DFT results

crystal, space group, case, functional, remark, isotropic elastic dipole (positive for lattice expansion) [eV]
rock salt TiC, "Fm-3m, #225", Co-on-Ti substitution, GGA-PBEsol, not checked against measurements, -6.3